Computed values

Calculations on C17H16N2 (I41) with r²SCAN+rVV10 yield a mean Bader charge on carbon atoms of 0.09 e, a mean Bader charge on hydrogen atoms of 0.05 e and a mean Bader charge on nitrogen atoms of -1.17 e. With r2SCAN, we obtain for CaInGa2 (P4/mmm) a bare Drude plasma energy of 7.68 eV, a smallest principal value of unscreened ħω_p of 7.59 eV, a lowest volume plasmon energy E_p of 12.63 eV, a negative of the ratio of the real to the imaginary part of the permittivity at 633 nm of 1.6, a solar absorptance α_s (opaque) of 17 % and a daylight transmittance of a 10 nm film of 20 %. Calculations on Cs2I6NaYb (Fm-3m, no. 225) with r²SCAN+rVV10 yield an EFG V_zz (Cs) of -0.22 ×10²¹ V/m², a quadrupole asymmetry parameter for cesium of 0.00, a Cs quadrupolar coupling constant C_Q (absolute value) of 0.018 MHz, a max. NQR freq. (Cs) of 0.004 MHz, an EFG V_zz (Na) of 0.02 ×10²¹ V/m² and an EFG V_zz (I) of 13.2 ×10²¹ V/m². With r2SCAN, we obtain for Ga6Hf3V2 (Pmmn, no. 59) a heat of formation of -0.49 eV per atom. With r²SCAN+U, we obtain for F7LaMn (P2_1/c, no. 14) a ⟨V_Bader⟩(La) of 17.7 Å^3, a ⟨V_Bader⟩(Mn) of 6.2 Å^3 and a ⟨V_Bader⟩(F) of 14.7 Å^3. Calculations on Rh4AuZn5 (P4/mmm) with r2SCAN yield a L* of 79, a colour parameter a* of 0.00, a b* coordinate in CIELAB colour space of 0.00 and a chroma in the CIE L*a*b* colour space of 0.00. Calculations on Au6Cu5Pd (Cmmm, no. 65) with r2SCAN yield a ⟨V_Bader⟩(Pd) of 15.2 Å^3, a ⟨V_Bader⟩(Cu) of 11.1 Å^3 and a ⟨V_Bader⟩(Au) of 17.9 Å^3. Calculations on AgBaNaSe4Sn (I-4, no. 82) with r²SCAN+rVV10 yield a ⟨V_Bader⟩(Na) of 10.5 Å^3, a ⟨V_Bader⟩(Ag) of 24.8 Å^3, a ⟨V_Bader⟩(Ba) of 28.4 Å^3, a ⟨V_Bader⟩(Sn) of 20.0 Å^3 and a ⟨V_Bader⟩(Se) of 36.2 Å^3.